Crystal & Space group & Theory & Volume [Å³ per atom] \\
\hline
Fe5Pt2 & R-3m & r2SCAN & 13.1 \\